{"compound": "Ba2F10Mg3", "space_group": "C2/m", "method": "r²SCAN", "barium 5p occupation number per atom": 5.9, "mean energy of the filled barium 5p states measured from the valence band edge [eV]": -8.45, "fluorine 2p occupation number per atom": 5.8, "mean energy of the filled fluorine 2p states measured from the valence band edge [eV]": -1.35}
{"compound": "strontium hafnium sulfide", "space_group": "C2/m", "method": "r²SCAN", "hafnium 5d occupation number per atom": 2.5, "sulfur 3p occupation number per atom": 4.9, "mean energy of the filled sulfur 3p states measured from the valence band edge [eV]": -2.18}
{"compound": "ThAu", "space_group": "Cmcm", "method": "r²SCAN", "thorium 6d occupation number per atom": 2.9, "Th 6d-band center vs. E_F (occupied states) [eV]": -2.37, "thorium 5f occupation number per atom": 0.5, "Th 5f-band center vs. E_F (occupied states) [eV]": -1.97, "gold 5d occupation number per atom": 9.4, "Au 5d-band center vs. E_F (occupied states) [eV]": -5.42}
{"compound": "Au4InSi", "space_group": "P-1", "method": "r²SCAN", "gold 5d occupation number per atom": 9.6, "Au 5d-band center vs. E_F (occupied states) [eV]": -4.91, "indium 5s occupation number per atom": 1.4, "In 5s-band center vs. E_F (occupied states) [eV]": -5.69, "indium 5p occupation number per atom": 2.1, "In 5p-band center vs. E_F (occupied states) [eV]": -3.88}
{"compound": "Au4Ba3Sr2Zn2", "space_group": "P-3m1", "method": "r2SCAN+rVV10", "barium 5p occupation number per atom": 6.0, "Ba 5p-band center vs. E_F (occupied states) [eV]": -13.98, "gold 5d occupation number per atom": 9.8, "Au 5d-band center vs. E_F (occupied states) [eV]": -4.78, "zinc 3d occupation number per atom": 10, "Zn 3d-band center vs. E_F (occupied states) [eV]": -7.55}
{"compound": "BiZrTaO6", "space_group": "P-31c", "method": "r²SCAN", "tantalum 5d occupation number per atom": 2.3, "mean energy of the filled tantalum 5d states measured from the valence band edge [eV]": -4.60, "oxygen 2p occupation number per atom": 4.9, "mean energy of the filled oxygen 2p states measured from the valence band edge [eV]": -3.25}
{"compound": "SrTiNi2", "space_group": "P4/mmm", "method": "r²SCAN", "titanium 3d occupation number per atom": 3.0, "Ti 3d-band center vs. E_F (occupied states) [eV]": -2.09, "nickel 3d occupation number per atom": 8.9, "Ni 3d-band center vs. E_F (occupied states) [eV]": -1.86}
{"compound": "Al2NiS4", "space_group": "Imma", "method": "r²SCAN", "nickel 3d occupation number per atom": 8.4, "mean energy of the filled nickel 3d states measured from the valence band edge [eV]": -2.81, "aluminum 3p occupation number per atom": 1.7, "sulfur 3p occupation number per atom": 4.8, "mean energy of the filled sulfur 3p states measured from the valence band edge [eV]": -3.20}
{"compound": "Ca2MnO6Sb", "space_group": "P-1", "method": "r2SCAN+U", "oxygen 2p occupation number per atom": 5.2, "mean energy of the filled oxygen 2p states measured from the valence band edge [eV]": -2.67}
{"compound": "weinschenkite (YPO4·2H2O)", "method": "r2SCAN+rVV10", "yttrium 4d occupation number per atom": 1.1, "mean energy of the filled yttrium 4d states measured from the valence band edge [eV]": -3.01, "hydrogen 1s occupation number per atom": 0.4, "mean energy of the filled hydrogen 1s states measured from the valence band edge [eV]": -6.45, "phosphorus 3p occupation number per atom": 1.0, "mean energy of the filled phosphorus 3p states measured from the valence band edge [eV]": -4.52}
{"compound": "H5O8P2Tl", "space_group": "C2/c", "method": "r²SCAN", "thallium 6s occupation number per atom": 2.0, "mean energy of the filled thallium 6s states measured from the valence band edge [eV]": -1.76, "thallium 6p occupation number per atom": 0.4, "mean energy of the filled thallium 6p states measured from the valence band edge [eV]": -2.75, "hydrogen 1s occupation number per atom": 0.4, "mean energy of the filled hydrogen 1s states measured from the valence band edge [eV]": -7.31}
{"compound": "Ag2BaIn6", "space_group": "P4/mmm", "method": "r²SCAN", "barium 5p occupation number per atom": 6.0, "Ba 5p-band center vs. E_F (occupied states) [eV]": -14.08, "silver 4d occupation number per atom": 9.8, "Ag 4d-band center vs. E_F (occupied states) [eV]": -5.00, "indium 5s occupation number per atom": 1.3, "In 5s-band center vs. E_F (occupied states) [eV]": -4.86}
{"compound": "Li3O6RhTl2", "space_group": "C2/m", "method": "r²SCAN", "thallium 6s occupation number per atom": 0.9, "mean energy of the filled thallium 6s states measured from the valence band edge [eV]": -5.81, "thallium 6p occupation number per atom": 0.7, "mean energy of the filled thallium 6p states measured from the valence band edge [eV]": -4.35, "rhodium 4d occupation number per atom": 7.2, "mean energy of the filled rhodium 4d states measured from the valence band edge [eV]": -2.38}
{"compound": "CuHf5Ru4", "space_group": "P4/mmm", "method": "r²SCAN", "hafnium 5d occupation number per atom": 2.9, "Hf 5d-band center vs. E_F (occupied states) [eV]": -2.87, "ruthenium 4d occupation number per atom": 7.4, "Ru 4d-band center vs. E_F (occupied states) [eV]": -2.82, "copper 3d occupation number per atom": 9.6, "Cu 3d-band center vs. E_F (occupied states) [eV]": -3.46}
{"compound": "CeMn2O6Sn", "space_group": "R3", "method": "r2SCAN+U", "tin 5s occupation number per atom": 0.7, "mean energy of the filled tin 5s states measured from the valence band edge [eV]": -7.19, "tin 5p occupation number per atom": 0.9, "mean energy of the filled tin 5p states measured from the valence band edge [eV]": -4.85, "oxygen 2p occupation number per atom": 5.0, "mean energy of the filled oxygen 2p states measured from the valence band edge [eV]": -3.27}
{"compound": "Ga2In2MgSr", "space_group": "P-3m1", "method": "r²SCAN", "indium 5s occupation number per atom": 1.2, "In 5s-band center vs. E_F (occupied states) [eV]": -5.61, "indium 5p occupation number per atom": 2.4, "In 5p-band center vs. E_F (occupied states) [eV]": -3.04, "gallium 4s occupation number per atom": 1.3, "Ga 4s-band center vs. E_F (occupied states) [eV]": -6.03}